Calculated properties

cubic rubidium potassium aluminum hydride Rb2KAlH6 [Fm-3m, No. 225]; HSE06; computed smallest direct gap: 4.37 eV; computed electronic band gap E_g with SOC included: 3.98 eV
monoclinic CrP5O15 [P2_1/m, No. 11]; HSE06; computed smallest direct gap: 1.51 eV
monoclinic sodium magnesium uranium sulfide Na2MgUS4 [P2/m, No. 10]; HSE06; computed smallest direct gap: 2.37 eV
monoclinic C20H12MnN2O4 [C2/c, No. 15]; HSE06; computed smallest direct gap: 2.63 eV
monoclinic TiCl4·5H2O [C2/c, No. 15]; r2SCAN+rVV10; computed smallest direct gap: 2.76 eV
Rb2PbHgCl6 [R-3]; r2SCAN+rVV10; computed smallest direct gap: 2.72 eV; computed electronic band gap E_g with SOC included: 1.86 eV
MgAgAs-type SnAuTm; r²SCAN (remark: 4f levels left out); computed smallest direct gap: 1.11 eV; computed electronic band gap E_g with SOC included: 0.00 eV
trigonal sodium thallium nickel fluoride NaTlNiF6 [P-31c, No. 163]; HSE06; computed smallest direct gap: 3.87 eV; computed electronic band gap E_g with SOC included: 3.75 eV
Rb2Ag4S3 [C2/m]; r²SCAN; computed smallest direct gap: 0.44 eV
triclinic C28H40N2 [P-1, No. 2]; r2SCAN+rVV10; computed smallest direct gap: 2.53 eV
monoclinic barium calcium tin selenide Ba2CaSnSe4 [P2/m, No. 10]; HSE06; computed smallest direct gap: 2.38 eV; computed electronic band gap E_g with SOC included: 2.12 eV; computed SOC-corrected minimum direct gap: 2.34 eV
monoclinic CoZn2PoO6 [C2/c, No. 15]; r2SCAN+U; computed smallest direct gap: 0.14 eV; computed electronic band gap E_g with SOC included: 0.09 eV
PbFCl-type BaIF; HSE06; computed smallest direct gap: 4.98 eV; computed electronic band gap E_g with SOC included: 4.61 eV; computed SOC-corrected minimum direct gap: 4.61 eV
monoclinic Cu2Ge3O8 [C2/m, No. 12]; GW (G0W0 from r2SCAN); computed smallest direct gap: 2.97 eV; QP weight at the VBM: 0.69; quasiparticle weight at the conduction band minimum: 0.65
monoclinic Hg3As2O8 [P2_1/c, No. 14]; HSE06; computed smallest direct gap: 2.77 eV; computed electronic band gap E_g with SOC included: 2.60 eV; computed SOC-corrected minimum direct gap: 2.73 eV
C5H6NO3P [Pna21]; HSE06; computed smallest direct gap: 4.74 eV; computed electronic band gap E_g with SOC included: 4.71 eV
orthorhombic C10H4S4 [C222_1, No. 20]; HSE06; computed smallest direct gap: 3.99 eV; computed electronic band gap E_g with SOC included: 3.99 eV
cubic NaFr2SbCl6 [Fm-3m, No. 225]; HSE06; computed smallest direct gap: 4.08 eV; computed electronic band gap E_g with SOC included: 3.79 eV; computed SOC-corrected minimum direct gap: 3.98 eV
monoclinic TiK2I4Cl2 [C2/m, No. 12]; HSE06; computed smallest direct gap: 1.75 eV; computed electronic band gap E_g with SOC included: 1.67 eV; computed SOC-corrected minimum direct gap: 1.70 eV
trigonal cobalt protactinium oxide Co2PaO6 [P-31m, No. 162]; HSE06; computed smallest direct gap: 2.25 eV; computed electronic band gap E_g with SOC included: 2.18 eV
monoclinic barium cerium oxide Ba2Ce3O8 [C2/m, No. 12]; HSE06; computed smallest direct gap: 4.32 eV; computed electronic band gap E_g with SOC included: 4.16 eV; computed SOC-corrected minimum direct gap: 4.18 eV
rhombohedral manganese platinum sulfide Mn3PtS8 [R-3m, No. 166]; HSE06; computed smallest direct gap: 1.24 eV; computed electronic band gap E_g with SOC included: 0.99 eV
rhombohedral Bi2SeS2 [R-3m, No. 166]; GW (G0W0 from r2SCAN); computed smallest direct gap: 1.35 eV; QP weight at the VBM: 0.74; quasiparticle weight at the conduction band minimum: 0.79; computed electronic band gap E_g with SOC included: 0.66 eV; computed SOC-corrected minimum direct gap: 0.66 eV
orthorhombic HgAg2SiSe2S2 [Fmm2, No. 42]; HSE06; computed smallest direct gap: 1.29 eV; computed electronic band gap E_g with SOC included: 1.06 eV; computed SOC-corrected minimum direct gap: 1.27 eV